amorphous In-Zn oxide (In:Zn = 1:2), O atom (bonded to 1 In and 2 Zn; 2.69 Å from the defect) at interstitial H (charge -1; as a hydroxyl; nearest metals Zn at 2.3 Å, Zn at 2.6 Å, Zn at 2.6 Å, Zn at 2.6 Å and Zn at 2.7 Å)
functional: LAK on r2SCAN geometries
remark: such values missed their lab check; a learned potential made the glass; it may ionize in a larger cell; metals trap two of the electrons, and in HSE06 such forms are almost never as stable as charge +1
¹⁷O C_Q: 3.48 MHz

isolated neutral Li–Cr atom pair, lowest electronic state found, head-on collision, by centre-of-mass energy
functional: scalar-relativistic r2SCAN
remark: not checked against measurements
minimum internuclear distance at a collision energy of 1 eV: 1.754 angstrom
minimum internuclear distance at a collision energy of 3 eV: 1.496 angstrom
minimum internuclear distance at a collision energy of 10 eV: 1.155 angstrom
minimum internuclear distance at a collision energy of 30 eV: 0.877 angstrom
minimum internuclear distance at a collision energy of 100 eV: 0.621 angstrom
minimum internuclear distance at a collision energy of 300 eV: 0.4182 angstrom

ZnO (P63mc) with B on 2.78% of the Zn sites (1.2×10²¹ cm⁻³), periodic array of neutral dopants, at the undoped r2SCAN lattice, no spin-orbit coupling
functional: TASK on r2SCAN geometries
remark: not checked against measurements
height of the Fermi level above the conduction band bottom: 1.120 eV

the reaction IrCp(CO)2* + H* → Ir(CO)2* + CpH* on Ir(111)
functional: harmonic transition-state theory on optB88-vdW//rev-vdW-DF2
remark: the same calculation in rev-vdW-DF2 missed its lab check on barriers; the saddle is only one stage's, and another may be higher; a lower path, on which other bonds change too, may exist; DFT didn't follow the whole path
log10 of the forward rate constant in s⁻¹ at 200 °C, per site at unit coverages: 1.4
log10 of the forward rate constant in s⁻¹ at 300 °C, per site at unit coverages: 3.6
log10 of the forward rate constant in s⁻¹ at 400 °C, per site at unit coverages: 5.0
log10 of the reverse rate constant in s⁻¹ at 300 °C, per site at unit coverages: 4.6

wurtzite gallium nitride in P63mc, #186, vacancy–H defect pair (V_Ga–H_i), charge -1, spin 1/2, about C1 symmetry, nucleus: N with 4 Ga at 1.95 to 1.96 Å, 2.98 Å from the atom with the most spin, the lower in isotropic coupling's size of 2 such
functional: r2SCAN on HSE06 geometries
¹⁴N nuclear quadrupole coupling constant: -0.08 MHz
Voronoi atomic spin population ρ: 0.036 electrons

amorphous phase of In-Ga-Zn-O with 1:1:2 cation stoichiometry, O atom (bonded to 2 In and 2 Zn; 3.76 Å from the defect) at interstitial H (charge +1; as a hydroxyl; nearest metals Ga at 2.4 Å, Zn at 2.5 Å, Zn at 2.6 Å, Zn at 2.8 Å and Ga at 2.9 Å)
functional: HSE06 on r2SCAN geometries
remark: such values missed their lab check; a learned potential made the glass
¹⁷O C_Q: -1.96 MHz

periclase (magnesium oxide), H interstitial defect (H_i), charge -1, no free-carrier scattering
functional: PBEsol (partly with r2SCAN force constants) + T-matrix and Boltzmann transport
remark: the same calculation in r2SCAN missed its lab check on dopants that give free carriers; the defect's scattering is probably a little low
κph (T = 300 K, n_def = 1 × 10¹⁷ cm⁻³): 54.2 W/(m K)
lattice thermal conductivity at room temperature for a defect concentration of 1 × 10¹⁸ cm⁻³: 54.0 W/(m K)
phonon contribution to the thermal conductivity at room temperature with 1 × 10¹⁹ defects per cm³: 52.2 W/(m K)
lattice contribution to the thermal conductivity at room temperature with 1 × 10²⁰ defects per cm³: 40.9 W/(m K)
lattice thermal conductivity κL (300 K, 1e21 defects/cm³): 19.7 W/(m K)

Ru(0001)-supported Ti3 cluster, lowest form found, unreacted with the surface
functional: DFT (PBEsol)
remark: the same calculation in r2SCAN+rVV10 missed its lab check
island binding energy per atom with respect to well-separated adatoms (> 0 if bound): -0.05 eV
adatom detachment energy (one atom, final state an isolated adatom): -0.03 eV
per-atom energy with the bulk metal as zero: -0.86 eV
per-atom atomization energy of the supported cluster, to free atoms and the bare surface: 6.69 eV

wurtzite zinc oxide in P63mc, #186, oxygen–zinc divacancy (V_O–V_Zn), charge 0, atom: O with 3 Zn at 1.88 to 1.89 Å, 2.1 Å from the defect
functional: r2SCAN ΔSCF
remark: such values missed their lab check
O 1s XPS chemical shift relative to the defect-free host: -1.18 eV
initial-state O 1s binding-energy shift with respect to the pristine crystal: -1.21 eV
final-state term of the O 1s CLS (referenced to the defect-free bulk): 0.03 eV

non-crystalline Ta2O5 with 4.7 surface OH groups per square nanometer, reaction O-H* + Ru(EtCp)2 → O-Ru(EtCp)* + EtCpH (Ru(EtCp)2 = bis(ethylcyclopentadienyl)ruthenium), 1.27 nm² cell, gas at 10 Pa
functional: transition-state theory on rev-vdW-DF2//r2SCAN+rVV10
remark: not checked against measurements; one patch of a glass that a learned potential made; the slab has a lower form
kB T² d ln k_des/dT for the gaseous product at 250 °C: 0.76 eV
log10 k in s⁻¹ for the product desorption step at 250 °C: 12.3

an adlayer of Cp on Si-terminated tetragonal WSi2(112), 1.66 nm² cell
functional: rev-vdW-DF2
remark: not checked against measurements; the surface itself rearranges; at best metastable in rev-vdW-DF2; a forced packing, past saturation
average formation energy per adsorbed species at 5.4 per square nanometre, relative to CH4 and H2 in the gas phase: 5.89 eV

cleavage of the ZrCl3–SiCl3 bond in gas-phase Zr(SiCl3)Cl3
functional: ωB97M-V//ωB97X-D3(BJ)
remark: not checked against measurements
bond dissociation energy at 0 K: 2.45 eV